DFT results

PBEsol gives Ni₄Bi₃Sb (No. 164) (P3̄m1 chemical order, 25% hetero-pairs) a density ρ of 11.12 g/cm3, an avg. NN distance r_NN of 2.619 Å, a lattice constant a of 4.045 Å and a lattice constant c of 20.74 Å.

PBEsol gives KEuHfCrO₆ (No. 216) a density ρ of 7.181 g/cm3, an avg. NN distance r_NN of 2.064 Å, a lattice constant a of 7.823 Å and an average of the 6 shortest interatomic distances from the Cr site of 1.866 Å.

PBEsol predicts that Sn₃Se₂Te (No. 139) has a density ρ of 6.344 g/cm3, an avg. NN distance r_NN of 2.977 Å, a lattice constant a of 4.298 Å, a lattice constant c of 18.18 Å and an average of the 6 shortest interatomic distances from the Sn site of 3.037 Å.

PBE predicts that CsPbF₂I (No. 47) has a density ρ of 5.184 g/cm3, an avg. NN distance r_NN of 2.852 Å, a lattice constant a of 4.357 Å, a b of 4.632 Å, a lattice constant c of 16.03 Å and an average of the 2 shortest interatomic distances from the F site of 2.454 Å.

PBE predicts that fluorite-type PtAl2 (Fm-3m) has a density ρ of 7.848 g/cm3, an avg. NN distance r_NN of 2.577 Å, a lattice constant a of 5.951 Å and an average of the 4 shortest interatomic distances from the Al site of 2.577 Å. Measurements on PtAl2 (Fm-3m) find a density of 7.963 g/cm³ (X-ray) and a = 5.92 Å (cF12).

PBE+D3(BJ) predicts that SbNbC2 (R3m) has a density ρ of 5.529 g/cm3, an avg. NN distance r_NN of 2.093 Å, a lattice constant a of 3.389 Å, a lattice constant c of 21.62 Å and an average of the 4 shortest interatomic distances from the Nb site of 2.046 Å.

PBEsol predicts that NiP₂O₆ (No. 2) has a density ρ of 3.235 g/cm3, an avg. NN distance r_NN of 1.568 Å, a lattice constant a of 4.893 Å, a b of 8.593 Å, a lattice constant c of 9.111 Å and a mean first-shell distance ⟨R⟩ for the P site of 1.543 Å.

r2SCAN predicts that beta′-AgZn (No. 221) (under biaxial strain of +2% in the (001) plane) has a density ρ of 9.158 g/cm3, an avg. NN distance r_NN of 2.734 Å, a distance from zinc to the closest atom in its first coordination shell of 2.734 Å, a longest Zn–neighbour distance in the first coordination sphere of 2.734 Å and a relative change in the (001) interplanar spacing of -2.681 %.

PBE gives CuPt (P4/mmm) a density ρ of 15.46 g/cm3, an avg. NN distance r_NN of 2.671 Å, a lattice constant a of 2.761 Å, a lattice constant c of 3.644 Å and a d_min(Pt–any atom) of 2.671 Å. Experiment gives CuPt (hongshiite, R-3m) a density of 15.63 g/cm³.

PBEsol gives TaSbO5 (I4mm) a density ρ of 4.931 g/cm3, an avg. NN distance r_NN of 1.894 Å, a lattice constant a of 5.283 Å, a lattice constant c of 9.235 Å and an average of the 5 shortest interatomic distances from the Sb site of 1.911 Å.

PBE gives ZrCrCu₆ (No. 25) a density ρ of 7.943 g/cm3, an avg. NN distance r_NN of 2.566 Å, a lattice constant a of 4.357 Å, a b of 5.491 Å, a lattice constant c of 4.584 Å and an average of the 12 shortest interatomic distances from the Cr site of 2.663 Å.

PBE+D3(BJ) predicts that SnSeTe (No. 156) has a density ρ of 6.648 g/cm3, an avg. NN distance r_NN of 2.897 Å, a lattice constant a of 4.129 Å, a lattice constant c of 5.503 Å and an average of the 6 shortest interatomic distances from the Sn site of 2.917 Å.

PBE gives Si₃Sb₄ (No. 176) a density ρ of 4.115 g/cm3, an avg. NN distance r_NN of 2.651 Å, a lattice constant a of 11.04 Å, a lattice constant c of 4.369 Å and an average of the 3 shortest interatomic distances from the Sb site of 2.667 Å.

PBE predicts that CrAu4 (I4/m) has a density ρ of 16.05 g/cm3, an avg. NN distance r_NN of 2.878 Å, a lattice constant a of 6.523 Å, a lattice constant c of 4.085 Å and an average of the 12 shortest interatomic distances from the Cr site of 2.899 Å.

PBE predicts that β-Ti has a density ρ of 4.607 g/cm3, an avg. NN distance r_NN of 2.820 Å, a lattice constant a of 3.256 Å and an average of the 8 shortest interatomic distances from the Ti site of 2.820 Å. Measurements on it find a density of 4.35 g/cm³ (β, high-temperature phase, first solid formed on freezing) and a = 3.3 Å (β (bcc)).

PBE predicts that CaSnNP (No. 160) has a density ρ of 4.690 g/cm3, an avg. NN distance r_NN of 2.504 Å, a lattice constant a of 3.664 Å, a lattice constant c of 18.61 Å and an average of the 3 shortest interatomic distances from the Sn site of 2.507 Å.

PBEsol gives Al₄Ta₃C₆ (No. 166) a density ρ of 8.319 g/cm3, an avg. NN distance r_NN of 2.057 Å, a lattice constant a of 3.239 Å, a lattice constant c of 47.64 Å and an average of the 6 shortest interatomic distances from the Ta site of 2.261 Å.

PBE+D3(BJ) gives TaZr₂SnSe₃S₅ (No. 156) a density ρ of 5.583 g/cm3, an avg. NN distance r_NN of 2.588 Å, a lattice constant a of 3.536 Å, a lattice constant c of 24.15 Å and an average of the 6 shortest interatomic distances from the Zr site of 2.597 Å.

r2SCAN+D3(BJ) gives WHf₂ReS₅Se₃ (No. 6) a density ρ of 7.511 g/cm3, an avg. NN distance r_NN of 2.469 Å, a lattice constant a of 5.892 Å, a b of 3.339 Å, a lattice constant c of 12.64 Å and a β (conventional cell) of 91.09 deg.

r2SCAN gives VNbC2 (Imma) a density ρ of 6.849 g/cm3, an avg. NN distance r_NN of 2.145 Å, a lattice constant a of 6.136 Å, a b of 8.674 Å and a lattice constant c of 6.117 Å.

PBE gives TaZr₃C₄ (No. 187) a density ρ of 7.088 g/cm3, an avg. NN distance r_NN of 2.214 Å, a lattice constant a of 3.835 Å, a lattice constant c of 9.246 Å and an average of the 5 shortest interatomic distances from the Zr site of 2.263 Å.

PBE gives Li2O3 (C2/m) a density ρ of 2.140 g/cm3, an avg. NN distance r_NN of 1.634 Å, a lattice constant a of 4.133 Å, a b of 16.62 Å, a lattice constant c of 3.210 Å and a β (conventional cell) of 119.4 deg.

r2SCAN predicts that vacancy-ordered double perovskite Cs₂SnCl₆ (No. 225) (under biaxial strain of -1.5% in the (001) plane) has a density ρ of 3.526 g/cm3, an avg. NN distance r_NN of 2.718 Å, a distance from chlorine to the closest atom in its first coordination shell of 2.449 Å, a longest Cl–neighbour distance in the first coordination sphere of 2.460 Å and a relative change in the (001) interplanar spacing of 1.412 %.

PBE predicts that NbCo2Al (P4/mmm) has a density ρ of 7.682 g/cm3, an avg. NN distance r_NN of 2.523 Å, a lattice constant a of 2.796 Å, a lattice constant c of 6.574 Å and an average of the 12 shortest interatomic distances from the Nb site of 2.716 Å.